DFT results

wurtzite Ga₀.₇₅Sc₀.₂₅N with 4.17% La on the cation sublattice, stress-free, one quasi-random Ga34Sc12La2N48 cell, single domain / r2SCAN meta-GGA (remark: not checked against measurements) / second-order elastic constant C11: 276 GPa / second-order elastic constant C12: 134 GPa / second-order elastic constant C13: 114 GPa / second-order elastic constant C33: 249 GPa / second-order elastic constant C44: 74 GPa
gas-phase reaction HfCl4 + Si(OOH)(OSiH3)3 → Hf(OOSi(OSiH3)3)Cl3 + HCl, second reactant: a molecular model of a hydroperoxide; surface modeled: silica / transition-state theory with Eckart tunneling on PBE0-D3(BJ)//ωB97X-D3(BJ) (remark: not checked against measurements; another of the model's groups binds in the highest saddle, which may lie too low; overstated, as the saddle lies below the reactants) / log10 of the high-pressure-limit rate constant (cm³ molecule⁻¹ s⁻¹) at 100 °C: -13.0 / log10 of the high-pressure-limit rate constant (cm³ molecule⁻¹ s⁻¹) at 200 °C: -13.7 / log10 of the high-pressure-limit rate constant (cm³ molecule⁻¹ s⁻¹) at 300 °C: -14.2 / log10 of the high-pressure-limit rate constant (cm³ molecule⁻¹ s⁻¹) at 400 °C: -14.4
an N dangling bond (backed by three Ga) with O in place of the N near the interface of Al2O3 on Al0.25Ga0.75N(0001), 1.2 Å into the Al0.25Ga0.75N from interface 2, the N face, (000-1), of Al0.25Ga0.75N against Al2O3 / r2SCAN meta-GGA (remark: one site in one model; not checked against measurements) / passivation reaction energy (negative if exothermic) exchanging atoms with O2 molecules and N2 molecules (Fermi level at mid-gap of Al0.25Ga0.75N): -3.90 eV
O vacancy near the SiO₂/Si₀.₇₅Ge₀.₂₅(001) interface, Si₀.₇₅Ge₀.₂₅ coherently strained to Si, 2.0 Å into the amorphous SiO2 from interface 1, total charge 0, reaction: Si-Si + H2O → Si-OH + H-Si / HISS (remark: one path at one site in one model; not checked against measurements) / ΔE‡ (forward): 1.10 eV / activation energy of the reverse reaction: 2.48 eV / energy difference between final and initial states, E_f − Ei: -1.38 eV
clean Sb-terminated Si(001)-(2×1), neutral Al atom on Si's site, 2.36 nm² cell / rev-vdW-DF2//r²SCAN+rVV10 (remark: r2SCAN+rVV10 missed its lab check; includes a rearrangement of the surface; its electronic state is in doubt) / third-layer segregation energy under a dimer row, referenced to the ninth layer, negative if favourable: 0.10 eV
TaN (tantalum nitride) [P6̄m2, No. 187], unsupported 0.51-nm-thick nanosheet with (101̄0) faces, made, 4 atomic layers, unlike faces with the top one Ta-terminated / r2SCAN meta-GGA (remark: this method missed its lab check on elements' work functions) / WF (avg. of top and bottom faces): 5.62 eV
SiO2 on GaN(1-100), Si atom (bonded to 4 O at 1.61 to 1.63 Å; 3.7 Å into the amorphous SiO2 from the interface) in a stack / HSE06 ΔSCF (remark: atoms' shifts narrowly missed their lab check; one small model of the interface; the frozen core made Si's shifts 12% too large in test molecules) / Si 2p chemical shift from the average binding energy in the bulk-like region of the amorphous SiO₂: 0.19 eV
Σ7 (21-30) twin boundary in WC-type WC / RPBE (remark: not checked against measurements) / interfacial energy of the grain boundary: 2.936 J/m^2
dissociation of an isolated MoF₄(OH) molecule into MoF₃(OH) and F⁻ upon capture of a free electron / PBE0-D3(BJ)//ωB97X-D3(BJ) (remark: not checked against measurements) / minimum energy thermochemically required for the reaction at 0 K: 1.00 eV
gaseous HfMe(OMe), name: methoxo(methyl)hafnium / B2GP-PLYP-D3(BJ)//ωB97X-D3(BJ) (remark: not checked against measurements) / IE_v: 6.48 eV / adiabatic IP: 6.13 eV / vertical EA: 0.15 eV / EA (adiabatic): 0.26 eV / VDE (anion): 0.33 eV
N in place of one Ti atom 4.5 Å below the Si-terminated C49-TiSi2(021) surface, axes a < c < b, N relaxes off the site / RPBE on rescaled rev-vdW-DF2 geometries (remark: the same calculation in rev-vdW-DF2 missed its lab check on pure metals; the real surface would probably be partly covered by its own adatoms) / substitution energy of N for Ti (N referenced to gas-phase NH₃ minus 3/2 H₂, Ti to solid Ti): 4.08 eV
interstitial O in amorphous In-Ga-Zn oxide (In:Ga:Zn = 1:3:2), at a site where it rests at charge 0 as a peroxide ion, with O bonded to Ga at 1.87 Å, Zn at 2.03 Å, and O bonded to Zn at 2.13 Å, In at 2.20 Å / r2SCAN meta-GGA (remark: a learned potential made the glass; not checked against measurements, and a related check on crystals missed; the RPA puts such levels lower in energy; one site in one model; includes a lasting rearrangement of the glass) / (2-/0) defect level below the bottom of the conduction band: 0.87 eV
the gas-phase dissociative ionization e⁻ + GeH2(NMe3) → GeH(NMe3)⁺ + H + 2 e⁻ / CCSD(T)//ωB97X-D3(BJ) (remark: not checked against measurements) / minimum energy thermochemically required for the reaction at 0 K: 9.01 eV
amorphous SiO₂ with 4.1 OH/nm², band of the O-H stretch of hydrogen-bonded OH bonded to Si (the lower in wavenumber of 2 such; one mode per cell) at the reacting site before the step O-H* + O-SiCl3* → (O)2SiCl2* + HCl (earlier: SiCl4 binds at O-H and loses Cl as HCl), 1.5 nm² cell / rev-vdW-DF2 (remark: one small patch, and a learned potential made the glass) / average length of the bonds undergoing the stretching vibration: 0.989 Å
Si(100)-(2×1), with one Cl on each dimer atom, Ru atom (in O4Ru; bonded to 4 O, and to Si of the surface) of reacted RuO4 (split into Ru (on Si) and 4 × O (on Si)), coverage 0.85 per nm² / HSE06 ΔSCF on r²SCAN+rVV10 geometries (remark: not checked against measurements; other products may be lower; less sure, as electrons probably drifted into a level that the hole pulls down; less sure for a transition metal in a compound) / Ru 3d5/2 core-level shift with respect to Ru bound to 4 O atoms in gaseous RuO₄: -11.83 eV
V_O near the a-La₂O₃/a-SiO₂ interface, 1.8 Å into the amorphous La2O3 from interface 1, total charge 0, reaction: the O vacancy + H2 → 2 H on its cations / HSE06 hybrid DFT (remark: one path at one site in one model; the products have a lower arrangement; a lower spin state wasn't relaxed; not checked against measurements) / activation energy of the reverse reaction: 2.70 eV
4H-SiC, Cᵢ-Cᵢ complex, 4H polytype, charge 0, Cs symmetry, local vibrational mode: the 2nd highest of 7, shared by the defect's C and C / r2SCAN meta-GGA / harmonic vibrational frequency: 1380 cm⁻¹ / harmonic wavenumber for ¹²C → ¹³C isotopic substitution at both C sites of the defect: 1335 cm⁻¹ / harmonic frequency with one ¹²C atom 1.42 Å from the defect's C replaced by ¹³C: 1375 cm⁻¹
clean Ge-terminated Si(001)-(2×1), reaction C (adatom) + Ge (top layer) → C (top layer) + Ge (adatom) (an adatom's exchange into the top layer), 2.36 nm² cell / RPBE//r²SCAN+rVV10 (remark: not checked against measurements) / Ea: 0.83 eV / reverse reaction barrier: 2.02 eV
the reaction NbH(Cp)* → Nb(Cp)* + H* on Si-terminated NbSi2(10-12) / r²SCAN+rVV10//rev-vdW-DF2 (remark: the same calculation in rev-vdW-DF2 missed its lab check) / transition-state energy relative to the adsorbed reactant: 0.59 eV
gaseous Ru(EtCp)2, name: bis(ethylcyclopentadienyl)ruthenium / PBE0-D3(BJ)//ωB97X-D3(BJ) (remark: an electronic state is unsure) / IE_v: 6.96 eV
In₄AsP₃ [P4̄3m, No. 215], Tiᵢ center, an ordered alloy / r²SCAN+rVV10 / Ti–P nearest-neighbour bond length for charge +4: 2.42 Å / Ti–P nearest-neighbour bond length for charge +3: 2.46 Å / Ti–P nearest-neighbour bond length for charge +2: 2.49 Å / Ti–In nearest-neighbour bond length for charge +1: 2.83 Å
P42/nmc-phase Hf₀.₅Zr₀.₅O₂ whose cation sites are 6.25% Lu and whose O sites are 1.56% vacant, the vacancies compensating the dopant, clamped to the polar phase's (111) plane at 0% biaxial strain, in its own lowest orientation, one quasi-random Hf15Zr15Lu2O63 cell / r²SCAN+rVV10 (remark: this method missed its lab check) / average clamped static dielectric constant: 45.5 / static permittivity normal to the film at fixed strain, with its fourfold axis at about 55° to the film's normal: 45.7 / smallest principal value of εr^S (static): 19.8 / middle eigenvalue of the static dielectric tensor at fixed strain: 53.7 / largest eigenvalue of the static dielectric tensor at fixed strain: 63.1
amorphous In-Zn-O with In:Zn = 2:1, Zn atom (bonded to 4 O; 3.32 Å from the defect) at interstitial H (charge -1; as H on metal; nearest metals Zn at 1.6 Å, Zn at 1.7 Å, In at 3.0 Å, Zn at 3.3 Å and In at 3.4 Å) / LAK on r²SCAN geometries (remark: such values missed their lab check; a learned potential made the glass; usually not the lowest form at this charge) / ⁶⁷Zn quadrupolar coupling constant C_Q: -20.8 MHz
gas-phase reaction MoF2(OH)3 → MoF2(OH)2 + OH / PBE0-D3(BJ) / Mo-O internuclear distance to the outgoing ligand in the undissociated reactant: 1.872 Å / Σ(Wiberg-Mayer bond orders) to the leaving ligand: 0.96 / relaxed force constant of the dissociating bond: 376 N/m / QTAIM charge of the leaving ligand in the reactant: -0.49 e / electronic dissociation energy to frozen fragments: 416 kJ/mol